CrAu2Pd (P4/mmm) / DFT (PBEsol) / bulk modulus B 171 GPa
InGaZnO$_{4}$ (indium gallium zinc oxide) (R3m, No. 160), -4.5% [11$\bar{2}$0] uniaxial strain / LC-ωPBE / theoretical minimum vertical band gap 8.390 eV / E$_{strain}$ 14.83 meV atom⁻¹ / uniaxial stress (tension positive) -9.357 GPa [observed: unstrained InGaZnO4 (R-3m): band gap 3.5 eV (single crystal)]
NbRuSi (niobium ruthenium silicide) (P4/nmm, No. 129) / TPSS / average volume per atom 15 Å3/atom
MgWF$_{6}$ (magnesium tungsten fluoride) (Fm$\bar{3}$m, No. 225) / rSCAN / theoretical energy band gap 0.0 eV
intermetallic RuRh$_{4}$Al$_{5}$ (P4/mmm, No. 123) / DFT-LDA / average volume per atom 13 Å3/atom
ZrS$_{2}$ (zirconium sulfide) (P6$_{3}$mc, No. 186), +3% [11$\bar{2}$0] uniaxial strain / PET-OMat-S+D3(BJ) (machine-learned potential) / average volume per atom 22 Å3/atom
rhombohedral LaGaO$_{3}$ (R$\bar{3}$c, No. 167), biaxial ε$_{∥}$ = +2.4%, (0001) plane / PET-OMat-S (machine-learned potential) / E$_{strain}$ 14.27 meV atom⁻¹ / avg. in-plane stress (+ = tension) 7.622 GPa
Hf2Zr8CuAu (I4/mmm) / r2SCAN meta-GGA / density of states N(E) averaged over approximately E$_{F}$ ± 0.4 eV 1.065 states/eV per atom / highest zone-center phonon frequency of the computed cell 202.7 1/cm / enthalpy of mixing ΔH$_{mix}$ from the P4/mmm end members HfZr$_{4}$Cu and HfZr$_{4}$Au 5.112 meV atom⁻¹
intermetallic V$_{2}$Cu$_{3}$Ir$_{3}$ (P$\bar{6}$m2, No. 187) / PET-MAD-S 1.6 (machine-learned potential) / average volume per atom 13 Å3/atom
AuPd (Pmmn) / r2SCAN meta-GGA / mass density 15.51 g/cm³ / mean nearest-neighbour (NN) spacing 2.779 Å / a 2.865 Å / b 4.008 Å / unit-cell edge length c 5.659 Å / ⟨d⟩ from the Pd site to its 11 NNs 2.831 Å
SrAuO2 (C2/m) / DFT (PBEsol) / Hill shear modulus 34.48 GPa / polycrystalline Young's modulus (Hill) 91.94 GPa / Poisson's ratio from the Hill-averaged bulk and shear moduli 0.333 / longitudinal wave speed c$_{L}$ in a polycrystal 4.040 km/s / isotropic aggregate V$_{S}$ 2.021 km/s
KInSi (potassium indium silicide) (P$\bar{6}$m2, No. 187) / r2SCAN meta-GGA / average volume per atom 32 Å3/atom